Computed values

Calculations on tetragonal AuPt(110) (P4/mmm, No. 123) (12.1 Å film) with PBEsol (remark: doubtful: it includes the strain energy of another functional's geometry) yield a surface energy of 1.77 J/m².
Calculations on trigonal ZnMg2O3(10-10) (P-3m1, No. 164) (5.2 Å film) with PBE+D3(BJ) (remark: doubtful: it includes the strain energy of another functional's geometry) yield a surface energy of 2.67 J/m².
With PBEsol, we obtain for cubic AgAl3(111) (Pm-3m, No. 221) (9.3 Å film) a surface energy of 0.73 J/m².
With r2SCAN, we obtain for wurtzite GaN(10-10) (P63mc, No. 186) (8.3 Å film) (remark: doubtful: it includes the strain energy of another functional's geometry) a surface energy of 2.02 J/m².